DFT results

Cs2SeTeS [#9] | DFT-LDA (remark: doubtful: it includes the strain energy of another functional's geometry) | enthalpy of mixing ΔH_mix from the Cmc21 end members Cs2SeS2 and Cs2SeTe2: 21.93 meV/atom